Calculated properties

Calculations on AuZn₅ [P2₁/m] with optB88-vdW yield a mean density of states in a window of roughly ±0.4 eV centred on E_F of 0.257 states/eV per atom. With r²SCAN+SOC, we obtain for Ge substituting for Al in Ti6Al2N [P-3m1] (1 in 6) a mean density of states in a window of roughly ±0.4 eV centred on E_F of 0.893 states/eV per atom. Calculations on a neutral Zn vacancy (5-fold site) in Ca2Cu4Zn3Al [P-4m2] (30-atom cell) with HSE yield a mean density of states in a window of roughly ±0.4 eV centred on E_F of 0.351 states/eV per atom. Calculations on a neutral carbon vacancy (next to 6 Ta) in Ta₃TiC₂Sn₂ [P3m1] (32-atom cell) with r²SCAN yield a mean density of states in a window of roughly ±0.4 eV centred on E_F of 0.504 states/eV per atom. With DFT-LDA, we obtain for Hf₂TiTe₆ [P3̄m1] a mean density of states in a window of roughly ±0.4 eV centred on E_F of 0.387 states/eV per atom. With r²SCAN, we obtain for gallium substituting for tin in TaSn₂ [I4/mcm] (1 in 16) a mean density of states in a window of roughly ±0.4 eV centred on E_F of 0.460 states/eV per atom. Calculations on Y₂IrNiZn [Imm2] with r²SCAN yield a mean density of states in a window of roughly ±0.4 eV centred on E_F of 0.587 states/eV per atom. Calculations on HfVGa [Imma] with r²SCAN-L yield a mean density of states in a window of roughly ±0.4 eV centred on E_F of 0.928 states/eV per atom. With GGA-PBEsol, we obtain for yttrium substituting for titanium (site 2 of 2) in D024 TiPt₃ (1 in 12) a mean density of states in a window of roughly ±0.4 eV centred on E_F of 0.485 states/eV per atom. With TM, we obtain for TiVRu [I4mm] a mean density of states in a window of roughly ±0.4 eV centred on E_F of 0.527 states/eV per atom. Calculations on Fe substituting for Al (next to 6 Al, 3 Co, 2 Rh and 3 Ru) in RuRhCoAl3 [P3m1] (1 in 18) with GGA-PBEsol yield a mean density of states in a window of roughly ±0.4 eV centred on E_F of 0.342 states/eV per atom, a spin polarisation in the vicinity of the Fermi level of 0.98 %, a net spin magnetic moment per cell of 3.767 μ_B and a highest spin magnetic moment among all atomic sites of 2.848 μ_B. Calculations on ordered Sr₀.₂₅Ca₁.₇₅Ni [P1] with HSE yield a mean density of states in a window of roughly ±0.4 eV centred on E_F of 0.571 states/eV per atom. Calculations on Ba₂Au₃Ga₄Ge [C222] with HSE yield a mean density of states in a window of roughly ±0.4 eV centred on E_F of 0.426 states/eV per atom. Calculations on Ba3CaMg2 [P4/mmm] with vdW-DF-C09 yield a mean density of states in a window of roughly ±0.4 eV centred on E_F of 1.025 states/eV per atom. Calculations on a neutral silver self-interstitial in RbAgInCl₆ [C2] (27-atom cell) with r²SCAN (remark: doubtful: the average over energy may be far from the value at the Fermi level itself, and can even change the other way) yield a mean density of states in a window of roughly ±0.4 eV centred on E_F of 0.410 states/eV per atom. Calculations on Au₃Mg₂Cu₂ [I4mm] with r²SCAN+SOC yield a mean density of states in a window of roughly ±0.4 eV centred on E_F of 0.301 states/eV per atom. Calculations on HfMoN₂ [P312] with GGA-PBEsol yield a mean density of states in a window of roughly ±0.4 eV centred on E_F of 0.314 states/eV per atom. With DFT-LDA, we obtain for NbW2S3Se3 [P3m1] a mean density of states in a window of roughly ±0.4 eV centred on E_F of 0.263 states/eV per atom. With r²SCAN, we obtain for phosphorus substituting for antimony (4-fold site) in LaIrPdSb₂ [Cmme] (1 in 12) a mean density of states in a window of roughly ±0.4 eV centred on E_F of 0.388 states/eV per atom. With r²SCAN, we obtain for TiTaCo3Cu [R3m] a mean density of states in a window of roughly ±0.4 eV centred on E_F of 1.225 states/eV per atom. With HSE, we obtain for Ta₄NbCN₄ [P3m1] a mean density of states in a window of roughly ±0.4 eV centred on E_F of 0.238 states/eV per atom. Calculations on a neutral palladium vacancy (site 1 of 4) in V₂Pd₉Bi [P4/mmm] (24-atom cell) with GGA-PBEsol yield a mean density of states in a window of roughly ±0.4 eV centred on E_F of 0.947 states/eV per atom, a spin polarisation in the vicinity of the Fermi level of 48.14 %, a net spin magnetic moment per cell of 4.497 μ_B and a highest spin magnetic moment among all atomic sites of 1.110 μ_B. Calculations on a neutral Pt vacancy in PtZn3 [Pm-3m] (32-atom cell) with rev-vdW-DF2 yield a mean density of states in a window of roughly ±0.4 eV centred on E_F of 0.314 states/eV per atom. Calculations on a neutral nitrogen vacancy (site 3 of 7) in InGa₇N₇As [Pm] (32-atom cell) with r²SCAN+SOC yield a mean density of states in a window of roughly ±0.4 eV centred on E_F of 0.110 states/eV per atom.